{"formula": "interfacial Cu at coincident Rh(111)/TiN(001)", "case": "solute on the most open Rh site, one per 1.00 nm², 16:11 cell match, 4.3° rotation, TiN strain 2.4% and -0.8%", "xc": "r2SCAN", "remark": "not checked against measurements; an idealized interface, with no sites tried inside the TiN", "segregation energy relative to a substitutional site in bulk Rh (negative = favorable segregation) [eV]": -0.06}
{"formula": "clean amorphous InGaZnO₄ surface", "case": "etch step (*Br)(*OH)GaBr2 → the surface without it + GaBr3(g) (GaBr3 leaving; once the site has reacted with 3 HBr), Ga site with initial bond lengths Ga-O 1.93 Å and Ga-Br 2.28, 2.28, 2.39 Å, breaking the 1.93 Å bond, 1.16 nm² cell", "xc": "HSE06-D3(BJ)//r2SCAN+rVV10", "remark": "not checked against measurements; it's only for a move to another site; one patch of a glass that a learned potential made", "energy of reaction to the adsorbed products, before desorption [eV]": 0.01}
{"formula": "3C-SiC (space group F-43m) doped with 3.0×10²¹ cm⁻³ V occupying 6.25% of the Si sites", "case": "periodically repeated neutral impurity with -42m point symmetry, at the pure host's r2SCAN lattice constants, SOC not included", "xc": "TASK on r2SCAN geometries", "remark": "not checked against measurements; another form is close in energy, and other methods may prefer it", "computed mean energy of the majority-spin V d level in the gap above the valence band edge [eV]": 1.53, "computed bottom of the majority-spin V d level in the gap, above the valence band edge [eV]": 1.42, "computed top of the majority-spin V d level in the gap above the valence band edge [eV]": 1.63, "electron filling of the spin-majority V d-derived gap level [%]": 100, "fraction on V of the majority-spin V d level in the gap [%]": 82}
{"formula": "the reaction MoCp(CO)2(NO)* → Mo(cyclo[CCHCHCHCH])(CO)2(NO)* + H* on Mo(110) precovered with 9.1 CO per nm²", "case": "1.75 nm² cell", "xc": "rev-vdW-DF2", "remark": "this method missed its lab check on clean surfaces' barriers; an adsorbed state may be short-lived; the barrier may be too high, as the path starts above the reactants' lowest state; the layer rearranges into a higher form than its reference, and a lower one may exist", "activation barrier relative to the adsorbed reactant [eV]": 2.71}
{"formula": "Y-doped wurtzite Al₀.₆₇Sc₀.₃₃N with Y on 16.7% of cation sites", "case": "biaxially strained (+1%) (0001) film, single Al₂₄Sc₁₆Y₈N₄₈ SQS, coherent polarization reversal through the layered hexagonal phase", "xc": "r2SCAN", "Psp (half the switching charge along c) [μC cm⁻²]": 83.7}
{"formula": "a-SiO₂ surface with an areal OH density of 4.1 × 10¹⁴ cm⁻²", "case": "reaction O-H* + O-BH2* → (O)2BH* + H2 (later ligand exchange; following O-H* + BH3 → O-BH2* + H2; the grafted B is bonded to one O and one OH of the surface), in-plane supercell area of 1.45 nm²", "xc": "HSE06-D3(BJ)//r2SCAN+rVV10", "remark": "one patch of a glass that a learned potential made", "energy of the slab's lowest unoccupied state relative to the vacuum level after reaction and removal of any gas-phase product [eV]": -1.56}
{"formula": "interstitial Sc solute atom in organically modified silicate glass (SiCOH) with two methyl groups to every three Si", "case": "charge state +1, averaged over the lowest-energy site in each cell", "xc": "r2SCAN", "remark": "the glass is a bond-switching model", "electrons lost by Sc according to Bader charge analysis [e]": 2.08, "net spin moment [Bohr magnetons]": 0.0}
{"formula": "hexagonal Ti₂AlN", "sg": "P6₃/mmc", "case": "Pd atom occupying a Ti lattice site", "xc": "r2SCAN", "remark": "not checked against measurements", "solution energy of Pd relative to bulk Pd and bulk Ti [eV]": 2.08}